Formula; Space group; System; Method; Remark; Result
sinoite (Si₂N₂O); -; Hᵢ-B_Si complex, most stable configuration of each charge state; HSE06; not checked against measurements; "formation energy change ΔE_form of the defect in charge state 0 for a -1.5% hydrostatic change in cell volume -38 meV; formation energy change ΔE_form of the defect in charge state 0 for a +1.5% hydrostatic change in cell volume 37 meV; formation enthalpy change of the defect in charge state 0 with -2% equibiaxial strain in the (001) plane 48 meV; formation enthalpy change of the defect in charge state 0 with +2% equibiaxial strain in the (001) plane -110 meV; ΔE^f (q = 0, σ ∥ [100], ε = -1%) 71 meV; ΔE^f (q = 0, σ ∥ [100], ε = +1%) -81 meV"
wurtzite ZnO; No. 186; V_Zn-N_O complex, most stable configuration of each charge state; HSE06; not checked against measurements; "formation energy change ΔE_form at the VBM for defect charge +1 and a -1.5% hydrostatic change in cell volume 184 meV; formation energy change ΔE_form at the VBM for defect charge +1 and a +1.5% hydrostatic change in cell volume -202 meV; E_form(ε_biax = -2%) − E_form(ε_biax = 0), (001) plane, q = +1, EF = EV 231 meV; E_form(ε_biax = +2%) − E_form(ε_biax = 0), (001) plane, q = +1, EF = EV -365 meV; change in defect formation energy at -1% strain under uniaxial stress along [100] for charge state +1, most favorable orientation, Fermi level at the VBM 40 meV; change in defect formation energy at +1% strain under uniaxial stress along [100] for charge state +1, most favorable orientation, Fermi level at the VBM -49 meV"
c-In₂O₃; -; S_O defect, most stable configuration of each charge state; HSE06; not checked against measurements; "formation energy change ΔE_form of the defect in charge state 0 for a -1.5% hydrostatic change in cell volume 225 meV; formation energy change ΔE_form of the defect in charge state 0 for a +1.5% hydrostatic change in cell volume -219 meV; ΔEf at -2% biaxial strain in the (001) plane, lowest-energy defect orientation, q = 0 228 meV; ΔEf at +2% biaxial strain in the (001) plane, lowest-energy defect orientation, q = 0 -352 meV; ΔE_form (-1% strain, uniaxial stress ∥ [110], q = 0, most stable orientation) 8 meV; ΔE_form (+1% strain, uniaxial stress ∥ [110], q = 0, most stable orientation) -102 meV"
HfO2; Pca21; F on O's site next to Ti on Hf's site, in its lowest form at each charge; HSE06; not checked against measurements; "formation energy change ΔE_form at the VBM for defect charge +1 and a -1.5% hydrostatic change in cell volume -84 meV; formation energy change ΔE_form at the VBM for defect charge +1 and a +1.5% hydrostatic change in cell volume 61 meV; E_form(ε_biax = -2%) − E_form(ε_biax = 0), (001) plane, q = +1, EF = EV -160 meV; E_form(ε_biax = +2%) − E_form(ε_biax = 0), (001) plane, q = +1, EF = EV 32 meV; formation energy relative to the unstrained crystal at -1% strain under [100] uniaxial stress, charge +1, Fermi energy at the valence band edge 13 meV; formation energy relative to the unstrained crystal at +1% strain under [100] uniaxial stress, charge +1, Fermi energy at the valence band edge -25 meV"
wurtzite AlN; -; Si_Al defect, most stable configuration of each charge state; HSE06; not checked against measurements; "formation energy change ΔE_form at the VBM for defect charge +1 and a -1.5% hydrostatic change in cell volume -67 meV; formation energy change ΔE_form at the VBM for defect charge +1 and a +1.5% hydrostatic change in cell volume 66 meV; E_form(ε_biax = -2%) − E_form(ε_biax = 0), (001) plane, q = +1, EF = EV -325 meV; E_form(ε_biax = +2%) − E_form(ε_biax = 0), (001) plane, q = +1, EF = EV 332 meV; change in defect formation energy at -1% strain under uniaxial stress along [100] for charge state +1, most favorable orientation, Fermi level at the VBM -62 meV; change in defect formation energy at +1% strain under uniaxial stress along [100] for charge state +1, most favorable orientation, Fermi level at the VBM 62 meV"
θ-CuAl₂; -; S_Al defect; PBEsol; not checked against measurements; "ΔEf at a hydrostatic volume change ΔV/V0 = -1.5% 0 meV; ΔEf at a hydrostatic volume change ΔV/V0 = +1.5% 0 meV; formation energy relative to the unstrained crystal at -2% biaxial strain in the (001) plane -102 meV; formation energy relative to the unstrained crystal at +2% biaxial strain in the (001) plane 93 meV; change in defect formation energy at -1% strain under uniaxial stress along [100] -16 meV; change in defect formation energy at +1% strain under uniaxial stress along [100] 20 meV"
α-quartz SiO₂; -; Oᵢ-P_Si complex, most stable configuration of each charge state; HSE06; not checked against measurements; "formation energy change ΔE_form at the VBM for defect charge -1 and a -1.5% hydrostatic change in cell volume 49 meV; formation energy change ΔE_form at the VBM for defect charge -1 and a +1.5% hydrostatic change in cell volume -43 meV; E_form(ε_biax = -2%) − E_form(ε_biax = 0), (001) plane, q = -1, EF = EV 263 meV; E_form(ε_biax = +2%) − E_form(ε_biax = 0), (001) plane, q = -1, EF = EV -224 meV; change in defect formation energy at -1% strain under uniaxial stress along [100] for charge state -1, most favorable orientation, Fermi level at the VBM 55 meV; change in defect formation energy at +1% strain under uniaxial stress along [100] for charge state -1, most favorable orientation, Fermi level at the VBM -72 meV"
diamond cubic Si; No. 227; Bᵢ defect, most stable configuration of each charge state; HSE06; -; "formation energy change ΔE_form at the VBM for defect charge +1 and a -1.5% hydrostatic change in cell volume -31 meV; formation energy change ΔE_form at the VBM for defect charge +1 and a +1.5% hydrostatic change in cell volume 28 meV; E_f(ε) − E_f(0) for charge state q = +1 with EF at the VBM, biaxial strain ε = -2% in the (001) plane, most favorable orientation 32 meV; E_f(ε) − E_f(0) for charge state q = +1 with EF at the VBM, biaxial strain ε = +2% in the (001) plane, most favorable orientation 205 meV; change in defect formation energy at -1% strain under uniaxial stress along [110] for charge state +1, most favorable orientation, Fermi level at the VBM 50 meV; change in defect formation energy at +1% strain under uniaxial stress along [110] for charge state +1, most favorable orientation, Fermi level at the VBM 39 meV"
corundum (Al₂O₃); -; N_O-F_O complex, most stable configuration of each charge state; HSE06; "the pair may not be bound; not checked against measurements"; "formation energy change ΔE_form at the VBM for defect charge +2 and a -1.5% hydrostatic change in cell volume 149 meV; formation energy change ΔE_form at the VBM for defect charge +2 and a +1.5% hydrostatic change in cell volume -151 meV; E_form(ε_biax = -2%) − E_form(ε_biax = 0), (001) plane, q = +2, EF = EV 497 meV; E_form(ε_biax = +2%) − E_form(ε_biax = 0), (001) plane, q = +2, EF = EV -100 meV; change in defect formation energy at -1% strain under uniaxial stress along [100] for charge state +2, most favorable orientation, Fermi level at the VBM 73 meV; change in defect formation energy at +1% strain under uniaxial stress along [100] for charge state +2, most favorable orientation, Fermi level at the VBM -24 meV"
InGaZnO4; P2/m; Li on Zn's site next to W on In's site, with its cations ordered, in its lowest form at each charge; HSE06; "the supercell may bias an open shell's anisotropy; not checked against measurements"; "formation energy change ΔE_form of the defect in charge state 0 for a -1.5% hydrostatic change in cell volume -86 meV; formation enthalpy change of the defect in charge state 0 with -2% equibiaxial strain in the (001) plane -87 meV; ΔE^f (q = 0, σ ∥ [100], ε = -1%) 4 meV; ΔE^f (q = 0, σ ∥ [100], ε = +1%) -2 meV"
CsCl-type RuAl; -; Rh_Al defect; PBEsol; not checked against measurements; "ΔEf at a hydrostatic volume change ΔV/V0 = -1.5% 37 meV; ΔEf at a hydrostatic volume change ΔV/V0 = +1.5% -32 meV; formation energy relative to the unstrained crystal at -2% biaxial strain in the (001) plane 32 meV; formation energy relative to the unstrained crystal at +2% biaxial strain in the (001) plane -61 meV; change in defect formation energy at -1% strain under uniaxial stress along [100] 6 meV; change in defect formation energy at +1% strain under uniaxial stress along [100] -10 meV"
rock-salt MgO; -; V_Mg-Na_Mg complex, most stable configuration of each charge state; HSE06; "the supercell may bias an open shell's anisotropy; not checked against measurements"; "formation energy change ΔE_form of the defect in charge state 0 for a -1.5% hydrostatic change in cell volume 115 meV; formation energy change ΔE_form of the defect in charge state 0 for a +1.5% hydrostatic change in cell volume -122 meV; ΔEf at -2% biaxial strain in the (001) plane, lowest-energy defect orientation, q = 0 172 meV; ΔEf at +2% biaxial strain in the (001) plane, lowest-energy defect orientation, q = 0 -262 meV; ΔE_form (-1% strain, uniaxial stress ∥ [110], q = 0, most stable orientation) 18 meV; ΔE_form (+1% strain, uniaxial stress ∥ [110], q = 0, most stable orientation) -69 meV"